{"compound": "Sc2ZrO", "space_group": "P63/mmc", "system": "(10-10) surface, 10.9 Å film", "method": "DFT-LDA", "calculated band gap [eV]": 0.00}